Computed values

Q: What does PBEsol on r2SCAN+rVV10 geometries give for a freestanding rutile-type TiO$_{2}$ (P42/mnm) nanosheet with (001) faces and a thickness of 10 cation layers (2 by 2 cell, top and bottom faces each with 3 × (peroxidic O added) per 84 Å² cell) (remark: not checked against measurements; these methods wrongly put other TiO2 phases below rutile)?
A: The energy relative to bulk rutile (P42/mnm) and isolated O$_{2}$ at 0 K is 376.1 meV per cation.